Computed values

[GGA-PBEsol] calcium palladium oxide CaPdO₃ (space group Cmcm): atomic volume = 11.1 Å3/atom
[GGA-PBEsol] TiCuAl₅ intermetallic (space group P4/mmm): lowest optical phonon frequency at Γ (imaginary shown as negative) = 159.4 cm-1, phonon resistivity ρph perpendicular to c at room temperature = 21.47 uOhm cm, ρph(300 K) along c = 27.77 uOhm cm, λ = 0.510, mean free path le of conduction electrons at room temperature = 4.910 nm
[r2SCAN+D4] Zn2CdAl2Se6 (space group P1) (remark: doubtful: it includes the strain energy of another functional's geometry): ΔE_mix vs. R3 Zn₃Al₂Se₆ and R3 Cd₃Al₂Se₆ = 1.363 meV atom⁻¹
[HSE] Ba₂ZrS₂Te₂ (space group I4/mmm): calculated energy band gap = 0.64 eV
[GGA-PBEsol] Hg₂GaAl intermetallic (space group C2/m): atomic volume = 20.1 Å3/atom
[r2SCAN+D3(BJ)] In3Al2P3Sb2 (space group Imm2): hole eff. mass (directional harmonic avg.) = 0.300 m_0
[LDA (VWN)] Ir3RhCu (space group Cm): calculated energy band gap = 0.00 eV
[r²SCAN] half-Heusler MgPtSb, -1% (110) biaxial strain: atomic volume = 20.5 Å3/atom
[LDA] RbCaSbBr₆ (space group P312) (remark: doubtful: it relaxed to a cell whose proportions differ from the given one's by over 8%; without LO-TO splitting): top zone-centre optical mode = 229 cm-1
[HSE] InGaAl₂P₂Sb₂ (space group Pm): atomic volume = 25.8 Å3/atom
[GGA-PBEsol] GaAlP2 (space group R3m), -0.75% biaxial strain in the (0001) plane: lowest optical phonon frequency at Γ (imaginary shown as negative) = 89.05 cm-1
[HSE] yttrium germanide YGe₂ (space group P6/mmm), constrained to the YSi₂ lattice: electronic density of states near the Fermi level (within about 0.2 eV) = 0.511 states/eV per atom, mean magnitude of the group velocity on the Fermi surface = 7.214 10⁵ m/s